Simulation summary

compound; functional; d_min(C–Al), adsorbate C to surface Al [angstrom]; longest C-C bond length in the adsorbate [angstrom]; C–H bond length in the adsorbate [angstrom]
CH3CHC on Al/Cu-terminated η2-CuAl(001) (axis setting b < c < a); rev-vdW-DF2; 2.02; 1.50; 1.10